Relaxed structures from a DFT study of an adlayer of EtCp on Al-terminated NiAl(100)

They can include metastable forms and reference structures, such as a clean host or a free molecule. Learned potentials proposed many of the starting structures, and made any amorphous part.

A slab (Al72C56H72Ni54), relaxed in rev-vdW-DF2 with the first 72 atoms held:
254
Lattice="12.2214 0 0 0 12.2214 0 0 0 30" pbc="T T F"
Al 2.037 0 6
Al 6.111 0 6
Al 10.184 0 6
Al 0 2.037 6
Al 4.074 2.037 6
Al 8.148 2.037 6
Al 2.037 4.074 6
Al 6.111 4.074 6
Al 10.184 4.074 6
Al 0 6.111 6
Al 4.074 6.111 6
Al 8.148 6.111 6
Al 2.037 8.148 6
Al 6.111 8.148 6
Al 10.184 8.148 6
Al 0 10.184 6
Al 4.074 10.184 6
Al 8.148 10.184 6
Ni 0 0 7.44
Ni 4.074 0 7.44
Ni 8.148 0 7.44
Ni 2.037 2.037 7.44
Ni 6.111 2.037 7.44
Ni 10.184 2.037 7.44
Ni 0 4.074 7.44
Ni 4.074 4.074 7.44
Ni 8.148 4.074 7.44
Ni 2.037 6.111 7.44
Ni 6.111 6.111 7.44
Ni 10.184 6.111 7.44
Ni 0 8.148 7.44
Ni 4.074 8.148 7.44
Ni 8.148 8.148 7.44
Ni 2.037 10.184 7.44
Ni 6.111 10.184 7.44
Ni 10.184 10.184 7.44
Al 2.037 0 8.881
Al 6.111 0 8.881
Al 10.184 0 8.881
Al 0 2.037 8.881
Al 4.074 2.037 8.881
Al 8.148 2.037 8.881
Al 2.037 4.074 8.881
Al 6.111 4.074 8.881
Al 10.184 4.074 8.881
Al 0 6.111 8.881
Al 4.074 6.111 8.881
Al 8.148 6.111 8.881
Al 2.037 8.148 8.881
Al 6.111 8.148 8.881
Al 10.184 8.148 8.881
Al 0 10.184 8.881
Al 4.074 10.184 8.881
Al 8.148 10.184 8.881
Ni 0 0 10.321
Ni 4.074 0 10.321
Ni 8.148 0 10.321
Ni 2.037 2.037 10.321
Ni 6.111 2.037 10.321
Ni 10.184 2.037 10.321
Ni 0 4.074 10.321
Ni 4.074 4.074 10.321
Ni 8.148 4.074 10.321
Ni 2.037 6.111 10.321
Ni 6.111 6.111 10.321
Ni 10.184 6.111 10.321
Ni 0 8.148 10.321
Ni 4.074 8.148 10.321
Ni 8.148 8.148 10.321
Ni 2.037 10.184 10.321
Ni 6.111 10.184 10.321
Ni 10.184 10.184 10.321
Al 12.214 1.994 11.717
Al 2.092 4.089 11.709
Al 10.169 4.069 11.721
Al 0 6.141 11.722
Al 4.099 6.128 11.741
Al 8.138 6.113 11.732
Al 6.083 8.139 11.745
Al 6.125 0.021 11.781
Al 4.1 2.01 11.767
Al 8.118 2.03 11.763
Al 6.108 4.029 11.76
Al 2.008 8.168 11.758
Al 10.188 8.187 11.777
Al 4.061 10.201 11.775
Al 8.157 10.198 11.78
Al 12.215 10.183 11.799
Al 2.05 12.209 11.764
Al 10.184 12.192 11.776
Ni 0.058 4.057 13.018
Ni 10.145 2.039 13.127
Ni 2.025 6.112 13.123
Ni 10.205 6.107 13.1
Ni 8.169 0.021 13.247
Ni 2.007 2.139 13.152
Ni 6.159 5.956 13.233
Ni 8.126 8.18 13.197
Ni 3.925 8.252 13.248
Ni 6.109 10.211 13.236
Ni 8.088 4.038 13.267
Ni 4.155 4.052 13.261
Ni 12.218 8.198 13.321
Ni 2.015 10.131 13.347
Ni 12.179 12.143 13.274
Ni 4.194 12.151 13.292
Ni 6.151 2.081 13.428
Ni 10.217 10.213 13.435
Al 2.063 0.074 14.448
Al 4.083 6.157 14.432
Al 6.017 8.078 14.42
Al 4.011 1.99 14.497
Al 12.208 2.04 14.47
Al 10.21 4.082 14.484
Al 8.217 6.087 14.494
Al 12.193 6.067 14.523
Al 2.061 4.133 14.568
Al 10.18 8.056 14.635
Al 6.24 0.003 14.705
Al 10.133 0.126 14.708
Al 8.245 2.106 14.699
Al 1.987 7.961 14.725
Al 4.093 10.211 14.748
Al 8.116 10.15 14.667
Al 0.063 10.181 14.821
Al 6.124 4.109 14.875
C 11.143 4.048 16.259
C 0.026 5.137 16.31
H 11.963 11.773 16.321
C 11.89 2.747 16.405
H 4.53 4.518 16.4
H 7.348 6.847 16.396
H 6.739 9.219 16.408
C 8.407 6.546 16.492
H 5.507 11.289 16.523
C 1.32 4.366 16.565
C 9.396 7.626 16.648
H 9.04 8.651 16.562
H 2.735 10.268 16.566
C 9.496 0.614 16.743
H 5.072 1.851 16.665
H 2.704 8.555 16.718
C 7.331 10.104 16.731
H 8.967 11.87 16.719
H 7.442 1.631 16.762
C 0.978 3.029 16.838
C 2.075 7.645 16.754
C 3.807 10.445 16.823
C 12.105 10.794 16.825
C 6.583 11.397 16.762
H 11.392 1.895 16.854
C 5.422 4.099 16.934
H 9.974 10.101 16.862
C 8.512 1.732 16.996
H 10.405 4.133 17.067
H 2.143 4.836 17.107
H 12.085 5.896 17.089
H 3.469 0.429 17.213
H 1.546 1.034 17.192
C 5.088 2.714 17.337
H 3.766 6.255 17.293
H 0.173 8.694 17.265
H 2.853 2.24 17.417
C 10.88 10.262 17.425
H 8.198 4.623 17.517
C 8.734 5.561 17.462
C 1.787 2.04 17.569
C 2.841 6.724 17.613
C 0.95 8.027 17.598
H 4.503 8.415 17.579
C 3.764 11.694 17.622
H 6.202 6.772 17.688
C 10.198 7.244 17.747
C 4.286 9.451 17.809
C 10.393 0.698 17.894
C 0.772 10.966 17.983
H 1.761 11.4 17.97
H 11.31 0.153 18.064
C 7.885 9.964 18.054
C 6.806 11.941 18.056
C 9.832 5.982 18.231
H 10.988 7.839 18.17
C 8.808 2.278 18.272
C 5.449 4.834 18.253
H 6.38 0.655 18.409
H 8.416 9.085 18.418
C 5.777 6.266 18.562
C 4.868 2.651 18.686
H 7.122 3.512 18.665
C 9.977 1.669 18.765
H 4.852 6.817 18.776
C 1.06 7.44 18.823
C 11.056 10.086 18.773
C 7.612 11.079 18.837
C 2.252 6.631 18.857
C 4.073 11.416 18.922
C 1.481 2.086 19.075
H 11.681 5.49 19.143
C 4.396 10.009 19.052
C 0.142 10.559 19.133
C 8.013 3.154 19.17
C 5.064 3.952 19.236
H 4.614 1.761 19.258
H 0.416 1.899 19.265
H 10.497 4.208 19.276
C 10.61 5.299 19.327
H 8.606 4.04 19.422
H 1.742 3.067 19.498
H 10.33 9.672 19.469
H 2.062 1.313 19.599
H 10.458 1.915 19.713
H 7.582 5.81 19.708
H 0.379 7.581 19.662
C 6.696 6.445 19.777
H 4.068 12.125 19.751
H 2.694 4.791 19.859
H 7.034 7.489 19.854
C 2.699 5.872 20.075
H 4.585 8.213 20.159
C 8.13 11.297 20.235
H 8.827 12.148 20.199
H 5.001 4.184 20.298
H 3.753 6.107 20.294
C 4.794 9.283 20.302
H 6.922 1.687 20.369
H 5.888 9.358 20.428
C 7.625 2.515 20.506
H 8.744 10.427 20.514
C 0.69 10.617 20.522
H 1.704 11.042 20.486
C 10.262 5.803 20.736
H 6.169 6.196 20.712
H 10.41 6.892 20.812
H 0.801 9.588 20.916
H 8.503 2.134 21.048
H 9.216 5.594 21.004
H 6.212 12.076 20.99
H 11.943 0.25 21.146
H 7.138 3.267 21.145
H 0.833 5.832 21.217
C 1.881 6.137 21.339
C 7.096 11.531 21.35
H 10.901 5.321 21.491
H 3.024 9.527 21.547
C 12.038 11.429 21.488
H 1.891 7.205 21.608
C 4.1 9.742 21.586
H 11.023 11.01 21.561
H 6.743 10.586 21.777
H 4.221 10.821 21.763
H 2.295 5.574 22.189
H 7.54 12.117 22.168
H 4.518 9.217 22.458
H 0.25 11.44 22.5
